Computed values

vdW-DF-cx run on AuCu3-type YIn3 finished: lowest zone-center optical phonon frequency (negative if imaginary) = 95.87 cm⁻¹